First-principles data

MgIn2SnAs4 in I-42m by PBE0+SOC => elastic constant C33 80.16 GPa, elastic constant C44 37.47 GPa, Poisson's ratio (Hill average) 0.288, longitudinal speed of sound in a polycrystal 4.336 km/s, transverse speed of sound in a polycrystal 2.364 km/s, elastic Debye temperature 258.6 K
CsIF₆ in R3̄ by GGA-PBEsol => elastic constant C33 20.59 GPa, elastic constant C44 3.23 GPa, transverse speed of sound in a polycrystal 1.181 km/s, elastic Debye temperature 144.5 K
Rb₂PoI₆ in I4/m by GGA-PBEsol => elastic constant C33 20.04 GPa, elastic constant C44 3.54 GPa, Poisson's ratio (Hill average) 0.335, longitudinal speed of sound in a polycrystal 1.862 km/s, transverse speed of sound in a polycrystal 0.928 km/s, elastic Debye temperature 88.48 K
V₅Pt₃ in P4̄m2 by GGA-PBEsol => elastic constant C33 350.8 GPa, elastic constant C44 66.98 GPa, Poisson's ratio (Hill average) 0.353, longitudinal speed of sound in a polycrystal 5.282 km/s, transverse speed of sound in a polycrystal 2.517 km/s, elastic Debye temperature 351.9 K
Mg₂Ni₃As in R3̄m by GGA-PBEsol => elastic constant C33 275.7 GPa, elastic constant C44 60.22 GPa, Poisson's ratio (Hill average) 0.276, longitudinal speed of sound in a polycrystal 6.014 km/s, transverse speed of sound in a polycrystal 3.344 km/s, elastic Debye temperature 467.5 K
LaAgMg₅ in P4/mmm by GGA-PBEsol => elastic constant C33 61.15 GPa, elastic constant C44 20.33 GPa, highest zone-centre vibration of the computed cell 230.6 cm⁻¹, Poisson's ratio (Hill average) 0.321, longitudinal speed of sound in a polycrystal 4.233 km/s, transverse speed of sound in a polycrystal 2.171 km/s
TaTi₃C₂N₂ in P4/mmm by GGA-PBEsol => elastic constant C33 669.0 GPa, elastic constant C44 188.4 GPa, Poisson's ratio (Hill average) 0.213, longitudinal speed of sound in a polycrystal 8.657 km/s, transverse speed of sound in a polycrystal 5.226 km/s, elastic Debye temperature 801.1 K
Ba₂ZnCu in P4/mmm by GGA-PBEsol => elastic constant C33 42.50 GPa, elastic constant C44 14.70 GPa, Drude plasma energy (mean over directions) 4.791 eV, Drude plasma energy (in the basal plane) 4.779 eV, Drude plasma energy (along c) 4.814 eV, resistivity times mean free path, ρλ (mean over directions) 10.68 10⁻¹⁶ Ω m²
Hf₂Ti₂C in P3̄m1 by HSEsol => elastic constant C33 257.9 GPa, elastic constant C44 77.05 GPa, Poisson's ratio (Hill average) 0.222, longitudinal speed of sound in a polycrystal 5.328 km/s, transverse speed of sound in a polycrystal 3.187 km/s, elastic Debye temperature 411.0 K
Zr₂Ge in P4/nmm by HSE => elastic constant C33 283.3 GPa, elastic constant C44 76.30 GPa, Poisson's ratio (Hill average) 0.287
Nb8Mn in I4/mmm by GGA-PBEsol => elastic constant C33 280.4 GPa, elastic constant C44 19.90 GPa, Poisson's ratio (Hill average) 0.421, longitudinal speed of sound in a polycrystal 5.139 km/s, transverse speed of sound in a polycrystal 1.896 km/s, elastic Debye temperature 250.7 K
PbNb₂GaSb₂ in P4̄m2 by HSE => elastic constant C33 278.4 GPa, elastic constant C44 75.63 GPa, Poisson's ratio (Hill average) 0.227, longitudinal speed of sound in a polycrystal 4.968 km/s, transverse speed of sound in a polycrystal 2.953 km/s, elastic Debye temperature 355.1 K
RbPbTlBr6 in P312 by GGA-PBEsol => elastic constant C33 8.13 GPa, elastic constant C44 4.50 GPa, Poisson's ratio (Hill average) 0.357, longitudinal speed of sound in a polycrystal 1.773 km/s, transverse speed of sound in a polycrystal 0.837 km/s, elastic Debye temperature 82.35 K
Ga2Te5 in I4/m by r²SCAN => elastic constant C33 65.54 GPa, elastic constant C44 16.01 GPa, Poisson's ratio (Hill average) 0.139, longitudinal speed of sound in a polycrystal 2.752 km/s, transverse speed of sound in a polycrystal 1.782 km/s, elastic Debye temperature 181.9 K
Hf4CoSi in I422 by GGA-PBEsol => elastic constant C33 160.3 GPa, elastic constant C44 55.41 GPa, Drude plasma energy (mean over directions) 2.792 eV, Drude plasma energy (in the basal plane) 1.909 eV, Drude plasma energy (along c) 4.013 eV, resistivity times mean free path, ρλ (mean over directions) 16.86 10⁻¹⁶ Ω m²
RbInO₂ in R3̄m by GGA-PBEsol => elastic constant C33 169.7 GPa, elastic constant C44 39.19 GPa, Poisson's ratio (Hill average) 0.282, longitudinal speed of sound in a polycrystal 5.045 km/s, transverse speed of sound in a polycrystal 2.780 km/s, elastic Debye temperature 370.7 K
ZrSn₃S₈ in R3̄m by rVV10 => elastic constant C33 34.25 GPa, elastic constant C44 8.01 GPa, Poisson's ratio (Hill average) 0.278
MgZn₅S₄Te₂ in P3m1 by GGA-PBEsol => elastic constant C33 122.7 GPa, elastic constant C44 13.50 GPa, Poisson's ratio (Hill average) 0.336, longitudinal speed of sound in a polycrystal 4.488 km/s, transverse speed of sound in a polycrystal 2.231 km/s, elastic Debye temperature 263.7 K
NaHSe in R3̄m by GGA-PBEsol => elastic constant C33 35.25 GPa, elastic constant C44 12.29 GPa, Poisson's ratio (Hill average) 0.320, longitudinal speed of sound in a polycrystal 3.246 km/s, transverse speed of sound in a polycrystal 1.669 km/s, elastic Debye temperature 210.0 K
CsRbI₂ in P4/mmm by GGA-PBEsol => elastic constant C33 27.71 GPa, elastic constant C44 5.97 GPa, Poisson's ratio (Hill average) 0.259, longitudinal speed of sound in a polycrystal 2.280 km/s, transverse speed of sound in a polycrystal 1.301 km/s, elastic Debye temperature 122.3 K
RbSrTlCl6 in P312 by GGA-PBEsol => elastic constant C33 10.44 GPa, elastic constant C44 5.60 GPa, Poisson's ratio (Hill average) 0.337, longitudinal speed of sound in a polycrystal 2.392 km/s, transverse speed of sound in a polycrystal 1.185 km/s, elastic Debye temperature 121.6 K
Sb₄Se₃ in R3̄m by rVV10 => elastic constant C33 40.57 GPa, elastic constant C44 25.52 GPa, Poisson's ratio (Hill average) 0.266
SnSi₃CGe₃ in P3m1 by GGA-PBEsol => elastic constant C33 211.4 GPa, elastic constant C44 45.14 GPa, Poisson's ratio (Hill average) 0.232, Vickers hardness (empirical estimate) 8.652 GPa, longitudinal speed of sound in a polycrystal 6.014 km/s, transverse speed of sound in a polycrystal 3.553 km/s
NbVN₂ in P6̄ by GGA-PBEsol => elastic constant C33 847.3 GPa, elastic constant C44 243.8 GPa, Poisson's ratio (Hill average) 0.218, longitudinal speed of sound in a polycrystal 9.358 km/s, transverse speed of sound in a polycrystal 5.616 km/s, elastic Debye temperature 871.9 K